DFT results

1. wurtzite Al0.75Sc0.25N with Mg on 8.33% of the cation sites and Ti on 8.33% of the cation sites, stress-free, one quasi-random Al28Sc12Ti4Mg4N48 cell, single domain: LDA (remark: not checked against measurements) piezoelectric constant e33 2.99 C/m², piezoelectric constant e31 -0.78 C/m², piezoelectric constant e15 -0.24 C/m², piezoelectric constant e31,f of a clamped film -3.23 C/m²